At the DFT (r2SCAN) level, an O atom (bonded to 2 In and 1 Ga; 3.82 Å from the defect) at an O vacancy holding two H (charge +2; as one H on metal and a hydroxyl; the missing O was bonded to 1 In, 1 Ga and 1 Zn; nearest metals Zn at 1.9 Å, In at 2.1 Å, Ga at 2.7 Å, Zn at 3.4 Å and Zn at 3.4 Å) in low-density amorphous InGaZnO4 (5.53 g/cm³) (remark: not checked against measurements; a learned potential made the glass; without the cell's charged background, about 0.2 eV higher per unit of positive charge; with the core hole its sign may differ) shows an initial-state oxygen 1s core-electron binding energy minus its mean value in the film without defects of 0.18 eV and a ΔEB(O 1s, initial state) with respect to the same site in the defect-free cell of 0.22 eV.
According to DFT (r2SCAN), an O atom (bonded to 2 In and 1 Ga; 1.58 Å from the defect) at interstitial H (charge +1; as a hydroxyl; nearest metals Ga at 2.3 Å, In at 2.4 Å, Ga at 2.5 Å, Ga at 2.8 Å and In at 3.0 Å) in In-Ga-Zn oxide (amorphous, 2:1:1 metal atomic ratio) (remark: not checked against measurements; a learned potential made the glass; without the cell's charged background, about 0.2 eV higher per unit of positive charge; with the core hole its sign may differ) has an initial-state oxygen 1s core-electron binding energy minus its mean value in the film without defects of -0.14 eV and a ΔEB(O 1s, initial state) with respect to the same site in the defect-free cell of 0.34 eV.
At the DFT (r2SCAN) level, an O atom (bonded to 2 In, 1 Ga and 1 Zn; 3.04 Å from the defect) at an O vacancy holding one H (charge +1; as H on metal; the missing O was bonded to 3 In; nearest metals In at 2.0 Å, In at 2.5 Å, Zn at 2.8 Å, In at 2.9 Å and In at 3.3 Å) in amorphous In-Ga-Zn oxide (In:Ga:Zn = 4:2:3) (remark: not checked against measurements; a learned potential made the glass; without the cell's charged background, about 0.2 eV higher per unit of positive charge; with the core hole its sign may differ) shows an initial-state oxygen 1s core-electron binding energy minus its mean value in the film without defects of 0.28 eV and a ΔEB(O 1s, initial state) with respect to the same site in the defect-free cell of 0.00 eV.
At the DFT (r2SCAN) level, an O atom (bonded to 2 Ga and 1 Zn; 3.11 Å from the defect) at an O vacancy (charge 0; the missing O was bonded to 3 Ga; nearest metals Ga at 1.6 Å, Ga at 1.6 Å, Ga at 2.4 Å, Ga at 3.2 Å and Zn at 3.4 Å) in amorphous In-Ga-Zn oxide (In:Ga:Zn = 1:2:1) (remark: not checked against measurements; a learned potential made the glass; with the core hole its sign may differ) shows an initial-state oxygen 1s core-electron binding energy minus its mean value in the film without defects of 0.49 eV and a ΔEB(O 1s, initial state) with respect to the same site in the defect-free cell of 0.34 eV.
At the DFT (r2SCAN) level, an O atom (bonded to 1 In and 3 Zn; 3.95 Å from the defect) at an O vacancy (charge 0; the missing O was bonded to 1 In, 1 Ga and 2 Zn; nearest metals Ga at 1.8 Å, Zn at 1.9 Å, Zn at 2.4 Å, In at 2.5 Å and In at 3.4 Å) in amorphous In-Ga-Zn oxide (In:Ga:Zn = 3:1:2) (remark: not checked against measurements; a learned potential made the glass; with the core hole its sign may differ) shows an initial-state oxygen 1s core-electron binding energy minus its mean value in the film without defects of 0.47 eV and a ΔEB(O 1s, initial state) with respect to the same site in the defect-free cell of 0.15 eV.
At the DFT (r2SCAN) level, an O atom (bonded to 1 In, 1 Ga and 1 Zn; 3.82 Å from the defect) at interstitial H (charge +1; as a hydroxyl; nearest metals In at 2.5 Å, Zn at 2.5 Å, In at 2.7 Å, In at 2.7 Å and Zn at 2.7 Å) in In-Ga-Zn oxide (amorphous, 1:1:2 metal atomic ratio) (remark: not checked against measurements; a learned potential made the glass; without the cell's charged background, about 0.2 eV higher per unit of positive charge; with the core hole its sign may differ) shows an initial-state oxygen 1s core-electron binding energy minus its mean value in the film without defects of -0.54 eV and a ΔEB(O 1s, initial state) with respect to the same site in the defect-free cell of 0.18 eV.
According to DFT (r2SCAN), an O atom (bonded to 2 In and 1 Zn; 3.24 Å from the defect) at interstitial H (charge +1; as a hydroxyl; nearest metals Zn at 2.4 Å, In at 2.5 Å, Zn at 2.6 Å, In at 2.7 Å and Zn at 2.7 Å) in a-In-Zn-O (cation ratio In:Zn = 1:1) (remark: not checked against measurements; a learned potential made the glass; includes a lasting rearrangement of the glass; without the cell's charged background, about 0.2 eV higher per unit of positive charge; with the core hole its sign may differ) has an initial-state oxygen 1s core-electron binding energy minus its mean value in the film without defects of -0.09 eV and a ΔEB(O 1s, initial state) with respect to the same site in the defect-free cell of 0.01 eV.
At the DFT (r2SCAN) level, an O atom (bonded to 2 Ga and 1 Zn; 2.78 Å from the defect) at interstitial H (charge -1; as a hydroxyl; nearest metals Zn at 2.3 Å, Ga at 2.5 Å, Ga at 2.5 Å, Zn at 2.6 Å and Zn at 2.8 Å) in In-Ga-Zn oxide (amorphous, 2:1:2 metal atomic ratio) (remark: not checked against measurements; a learned potential made the glass; metals trap two of the electrons, and in HSE06 such forms are almost never as stable as charge +1; without the cell's charged background, about 0.2 eV higher per unit of positive charge; with the core hole its sign may differ) shows an initial-state oxygen 1s core-electron binding energy minus its mean value in the film without defects of 0.06 eV and a ΔEB(O 1s, initial state) with respect to the same site in the defect-free cell of -0.37 eV.
At the DFT (r2SCAN) level, an O atom (bonded to 2 In and 2 Zn; 3.80 Å from the defect) at an O vacancy holding two H (charge +2; as one H on metal and a hydroxyl; the missing O was bonded to 1 In and 3 Zn; nearest metals Zn at 2.0 Å, Zn at 2.3 Å, Zn at 2.4 Å, In at 2.4 Å and Zn at 3.2 Å) in a-In-Zn-O (cation ratio In:Zn = 1:3) (remark: not checked against measurements; a learned potential made the glass; without the cell's charged background, about 0.2 eV higher per unit of positive charge; with the core hole its sign may differ) shows an initial-state oxygen 1s core-electron binding energy minus its mean value in the film without defects of 0.07 eV and a ΔEB(O 1s, initial state) with respect to the same site in the defect-free cell of 0.09 eV.
According to DFT (r2SCAN), an O atom (bonded to 4 In; 3.62 Å from the defect) at an O vacancy (charge 0; the missing O was bonded to 4 In; nearest metals In at 1.6 Å, In at 2.0 Å, In at 2.2 Å, In at 2.6 Å and Ga at 3.7 Å) in In-Ga-Zn oxide (amorphous, 4:1:1 metal atomic ratio) (remark: not checked against measurements; a learned potential made the glass; it may ionize in a larger cell; with the core hole its sign may differ) has an initial-state oxygen 1s core-electron binding energy minus its mean value in the film without defects of 0.23 eV and a ΔEB(O 1s, initial state) with respect to the same site in the defect-free cell of -0.02 eV.